Computed values

1. GeO2 glass, reaction Ge-O + H2O → Ge-OH + H-O of one molecule with one Ge-O bond, lowest value found among bonds of this type: rev-vdW-DF2 on r2SCAN+rVV10 geometries (remark: the same calculation in r2SCAN+rVV10 missed its lab check on reaction energies; a learned potential made the glass) reaction energy ΔE referenced to the isolated molecule and the bare glass, negative if favorable -0.78 eV
2. solid Hf(C7H13N2)2(NMe2)2 (C7H13N2 has SMILES CN=C(C)C=C(C)[N-]C), molecular solid, P21/c, 4 f.u. per primitive cell, assumed isostructural with the zirconium analogue: r2SCAN+rVV10//rev-vdW-DF2 (remark: the same calculation in rev-vdW-DF2 missed its lab check on differences between like compounds) E_sub (no ZPE or thermal corrections) 143.7 kJ mol⁻¹, Δ_subH at 298 K (approximated by static Δ_subE − 2RT) 138.8 kJ mol⁻¹
3. Si-O bond breaking by H2O2(aq), without O-O scission, in SiO2 modeled as a Si(OH)2F-OSi(OH)3 cluster, 3 additional explicit water molecules, 1 M etchant, associative mechanism: ωB97M-V/C-PCM//B3LYP-D4 (remark: this method missed its lab check) Gibbs free energy of the reactant complex relative to the separated reactants at 25 °C 10.9 kJ mol⁻¹, G(TS1) − G(separated reactants) for Si–O bond formation with H transfer at 25 °C 51.7 kJ mol⁻¹, Gibbs energy change from the separated reactants to the first intermediate (adduct) at 25 °C 52.3 kJ mol⁻¹, Gibbs energy ΔG of transition state 2 (transfer of hydrogen) relative to the infinitely separated reactants at 25 °C 72.2 kJ mol⁻¹, free energy of intermediate 2 (an adduct) with respect to the isolated reactants at 25 °C 69.1 kJ mol⁻¹, free energy at 25 °C of the third activated complex (cleavage of the Si-O bond) with the separated reactants taken as zero 73.6 kJ mol⁻¹
4. vanadium disilicide [P6_222], one H atom captured by the V monovacancy, H neighboring 1 V and 2 Si, vacancy creation included, reference states: H2(g) for added H, elemental vanadium for removed V: RPBE on rescaled r2SCAN geometries (remark: not checked against measurements) solution energy without ZPE correction 3.58 eV, solution energy E_sol with r²SCAN ZPE 3.64 eV
5. substitutional Ta on Ru sites at the Σ3 (112)[1-10] STGB in CsCl-structured RuAl, 4.59 solute atoms/nm²: PBEsol + Landauer transport (remark: the same calculation in r2SCAN missed its lab check on pure metals' clean boundaries; the solute changed the boundary's structure; may not be converged) ΔRA relative to the clean boundary 1.09 fΩ m², RA 1.71 fΩ m², average probability of electron reflection 70.1 %, Landauer conductance divided by cross-sectional area 0.4092 ×10¹⁵ S/m²
6. clean MgO(100) surface, surface Mg atom (bonded to 5 O, and to O of the adsorbate; 0.1 Å above the adsorbate-free surface's top heavy atom) beside intact adsorbed EtOH, θ = 0.71 nm⁻²: PBEsol ΔSCF on r2SCAN+rVV10 geometries (remark: its calibration, in a metal, may not carry over) binding energy Eb of the magnesium 2p3/2 level with respect to the vacuum level of the surface without adsorbates (calibrated to one measured line) 53.55 eV
7. uncovered (110) face of tantalum, C atom (in C8H10O2Ru; bonded to 3 H and C; one of 2 alike) of the adsorbed product of the step Ru(dmbd)(CO)3 → Ru(dmbd)(CO)2* + CO* (dmbd = 2,3-dimethylbutadiene), θ = 0.81 nm⁻²: RPBE ΔSCF on r2SCAN+rVV10 geometries (remark: its lab check passed, but had no case like this; the product may have lower forms; a charge-transfer final state, so the main line may lie higher) BE(C 1s) relative to the Fermi edge with single-line experimental calibration 285.10 eV
8. bare Si(100), with buckled dimers (p(2×2)), O atom (bonded to C and Ti; one of 2 alike) of intact adsorbed Ti(OMe)4, coverage 0.85 per nm²: r2SCAN+rVV10 bond length d(O-C) 1.40 Å, bond length d(O-Ti) 1.78 Å, z − z(top heavy atom of the adsorbate-free surface) 3.0 Å
9. reaction Ti(HN(CH3)2)Cp(NH)* → TiCp(NH)* + HN(CH3)2* on N/Ti-terminated TiN(100): harmonic transition-state theory on r2SCAN+rVV10//rev-vdW-DF2 (remark: the same calculation in rev-vdW-DF2 missed its lab check on barriers; no saddle, as the path falls straight to the products) log10 kf(200 °C) in s⁻¹ 11.9, log10 kf(300 °C) in s⁻¹ 12.2, log10 kf(400 °C) in s⁻¹ 12.4, lg(k_rev/s⁻¹) at 300 °C, site-normalised, unit coverages 8.6
10. wurtzite zinc oxide [P6_3mc], N_O–N_O complex, charge -1, spin 1/2, about Cs symmetry, nucleus: Zn with 1 N at 1.96 Å and 3 O at 1.98 to 2.00 Å, 1.96 Å from the atom with the most spin: r2SCAN on HSE06 geometries CQ(⁶⁷Zn) -9.05 MHz, Voronoi spin population of the atom 0.036 electrons
11. pristine monoclinic ZrO2(-111) slab after adding 10.5 HCl per nm² as adsorbate, removal of one surface atom as H2O(g), lateral cell area of 1.33 nm²: RPBE//r2SCAN+rVV10 (remark: not checked against measurements; a rebuilt layer, which a real surface needn't reach; an upper bound) removal energy at the easiest site found, with any ligands taken from the surface 0.50 eV
12. reaction MoOCl4(g) + 5 SiH3N(CH3)2(g) → MoSi2(s) + 5 CH3NCH2(g) + 2 SiCl2(g) + SiO(g) + 10 H2(g): optB88-vdW//rev-vdW-DF2 (remark: this method missed its lab check, putting depositions too far uphill) ΔE_rxn (electronic) 7.86 eV, ΔG at 200 °C with each gas at 1 bar -0.78 eV, ΔG at 300 °C with each gas at 1 bar -2.30 eV, ΔG at 400 °C with each gas at 1 bar -3.84 eV
13. monoclinic (P21/c) ZrO2 with Gd on 12.5% and Si on 6.25% of cation sites and compensating vacancies on 3.12% of O sites, zero external stress, random alloy modelled by one Zr26Gd4Si2O62 SQS: HSE06 on r2SCAN+rVV10 geometries (remark: not checked against measurements; the polar phase is strongly distorted; 4f levels left out) highest occupied level relative to that of the polar Pca2_1 phase, aligned at the anions -0.02 eV, ΔE_CBM vs polar Pca21 phase (anion alignment) -0.12 eV
14. MoF6 adsorbed on hydroxylated anatase TiO2(001), with 4.7 terminal OH per nm², coverage 0.78 per nm², intact: RPBE-D3//r2SCAN+rVV10 (remark: not checked against measurements; the real surface's reconstruction is left out; at best metastable, as a reacted form is lower in r2SCAN+rVV10) adsorption energy E_ads (negative = exothermic) -0.44 eV
15. dinickel silicide [Pnma], V_Si: RPBE + dilute-defect thermodynamics (remark: the same calculation in r2SCAN missed its lab check on diffusion in compounds) apparent defect formation energy at 300 °C, stoichiometric composition 0.85 eV, effective formation energy at 300 °C with 0.2 at.% excess Ni 0.31 eV, effective formation energy at 300 °C with 0.2 at.% excess Si 2.44 eV
16. gaseous TiF(OH)2⁻, singlet, anion of: fluorodihydroxotitanium: r2SCAN-D4//ωB97X-D3(BJ) relative electronic energy of the triplet (singlet = 0) 0.17 eV